DFT results

crystal & system & method & remark & reaction energy [eV] \\
\hline
Si DB backed by three C atoms near the 4H-SiC(11-20)/SiO₂ interface & 0.8 Å into the 4H-SiC from interface 2, total charge 0, reaction: Si-H → bare Si + H in a nearby bond & HISS & one path at one site in one model; the bonds that change differ from those named; an end point may not be fully relaxed; the path dips below its end; the same calculation in HSE06 missed its lab check & 3.09 \\
regular Si-O bonding site near the all-amorphous interface of HfO₂ on SiO₂ & 1.3 Å into the amorphous SiO2 from interface 1, total charge 0, reaction: Si-O + HF → Si-F + H-O & DFT-HSE06 & one path at one site in one model; an end point may not be fully relaxed; the path dips below its start; not checked against measurements & 1.21 \\
near-interface oxygen vacancy in a-SiO₂/a-InGaZnO₄, structural model 2 & 0.5 Å into the amorphous InGaZnO4 from interface 2, total charge +2, reaction: H in the O vacancy + H on a nearby anion → the vacancy + H2 & HISS & one path at one site in one model; an end point may not be fully relaxed; the path dips below its end; not checked against measurements & 0.02 \\
defect-free O site near the all-amorphous interface of HfO₂ on InGa₃Zn₂O₈ & 6.3 Å into the amorphous InGa3Zn2O8 from interface 2, total charge +1, reaction: O-H → H on another O, sought towards the channel's middle & DFT-HSE06 & one path at one site in one model; the start is hardly a minimum; the reactants have a lower arrangement; the products have a lower arrangement; not checked against measurements & -0.79 \\
Ga DB (As_2O back-bonded) near Al₂O₃/In₀.₅Ga₀.₅As(001) with cation termination & 0.5 Å into the In0.5Ga0.5As from interface 1, the upper cation-terminated (001) face of In0.5Ga0.5As against Al2O3, total charge +1, reaction: Ga-H + H in a bond of the channel → bare Ga + H2 & HISS & one path at one site in one model; the bonds that change differ from those named; the reactants have a lower arrangement; the products have a lower arrangement; not checked against measurements & -0.16 \\
O-vacancy defect near the interface of an amorphous Al₂O₃ film on amorphous InGaZnO₄ & 1.4 Å into the amorphous Al2O3 from interface 2, total charge +2, reaction: H in the O vacancy + H on a nearby anion → the vacancy + H2 & HISS & one path at one site in one model; the start differs between HSE06 and r2SCAN; the end differs between HSE06 and r2SCAN; not checked against measurements & 0.98 \\
undercoordinated Si atom (two bonds to O, one to Si, one dangling) near the boundary between SiO₂ and the (110) surface of Si₀.₇₅Ge₀.₂₅ strained to a Si substrate & 1.4 Å into the amorphous SiO2 from interface 1, total charge 0, reaction: Si• + H2O → Si-OH + H & LC-ωPBE & one path at one site in one model; the released atom ends up bonded, not free; an end point may not be fully relaxed; the path dips below its start; not checked against measurements & -0.54 \\
dangling bond on a germanium atom with two Ge and one O nearest neighbors, in the vicinity of the GeO₂/Ge(001) interface & 0.9 Å into the Ge from interface 1, total charge +1, reaction: Ge-H + H in a bond of the channel → bare Ge + H2 & HISS & one path at one site in one model; not checked against measurements & 0.10 \\
near-interface N dangling bond with mixed back bonds (two Ga, one Al) for Si₃N₄ on polar-oriented Al₀.₂₅Ga₀.₇₅N & 1.0 Å into the Al0.25Ga0.75N from interface 2, the N face, (000-1), of Al0.25Ga0.75N against Si3N4, total charge +1, reaction: N-H + H on an anion → bare N + H2 & DFT-HSE06 & one path at one site in one model; the bonds that change differ from those named; the end was held apart, and is no minimum; the H2 is bound to the site; the path dips below its start; a lower spin state wasn't relaxed; not checked against measurements & 4.68 \\
O-vacancy defect near the interface of an amorphous HfO₂ film on amorphous InGaZnO₄ & 2.0 Å into the amorphous InGaZnO4 from interface 2, total charge +2, reaction: H in the O vacancy + H on a nearby anion → the vacancy + H2 & HISS & one path at one site in one model; an end point may not be fully relaxed; may include a change elsewhere in the stack; the path dips below its start; not checked against measurements & 0.24 \\